Crystal & Space group & Case & Theory & Computed band gap [eV] \\
\hline
ordered AlP0.5As0.5 & P3m1, No. 156 & uniaxial strain ε = +1.5% along [0001] & DD-r2SCANH & 2.56 \\
NbIrIn & P-62m, No. 189 & - & HSE12s & 0.00 \\
CsCu & Pm-3m & on the lattice of CsAu & DFT (LDA) & 0.00 \\
Tl2PBi & I-42d, No. 122 & - & HSE12s+SOC & 0.00 \\
FrBiBr6 & R-3, No. 148 & biaxial ε∥ = +1.5%, (11-20) plane & PBE0-1/3+SOC & 2.49 \\
Li2PbSe3 & Imm2, No. 44 & - & DFT (LDA) & 0.41 \\
ZrPtSSe3 & P3m1 & +2.25% biaxial strain in the (0001) plane, other dimensions held & HSE06+D3(BJ) & 0.35 \\
ordered ZnS0.6Te0.4 & R3m, No. 160 & - & r2SCAN+D3(BJ)-ATM & 0.70 \\